DFT results

| formula | space group | theory | mean Bader charge (Tl) [e] | mean Bader charge (Cu) [e] | mean Bader charge (Br) [e] | mean Bader charge (Cl) [e] |
|---|---|---|---|---|---|---|
| tetragonal Cu2Tl3Br2Cl5 | I4/mmm | r2SCAN+U+rVV10 | 0.76 | 0.91 | -0.54 | -0.60 |